Computed values

At the r2SCAN+U level, monoclinic CoMnF₄ in No. 10 (remark: the magnetic order is undecided) shows a largest atomic magnetic moment of 4.25 μB, a net magnetization of 0.79 T and a FM stabilisation energy against the most favourable competing order of -11 meV per magnetic atom.
According to r2SCAN+rVV10, cubic VFeSb in No. 216 has a largest atomic magnetic moment of 1.57 μB, a net magnetization of 0.00 T and an abs((N_↑ − N_↓)/(N_↑ + N_↓)) at EF of 100 %.
At the r2SCAN level, orthorhombic CaOsRh₂B₂ in No. 65 (remark: the magnetic order is undecided) shows a largest atomic magnetic moment of 0.14 μB, a net magnetization of 0.00 T, an abs((N_↑ − N_↓)/(N_↑ + N_↓)) at EF of 0.0 % and a FM stabilisation energy against the most favourable competing order of -1 meV per magnetic atom.
At the r2SCAN+U level, monoclinic MgCoO₂ in No. 11 shows a largest atomic magnetic moment of 2.61 μB, a net magnetization of 0.00 T and a FM stabilisation energy against the most favourable competing order of -26 meV per magnetic atom.